First-principles data

Q: What does r2SCAN+rVV10 give for the N-decorated V_O near the interface between amorphous HfO2 and monolayer WS2 (within non-crystalline HfO2, 1.1 Å from interface no. 1) (remark: one site in one model; the same calculation in HSE06 missed its lab check)?
A: The energy separation from the monolayer WS2 VBM up to the (+1/-1) transition level is 1.32 eV.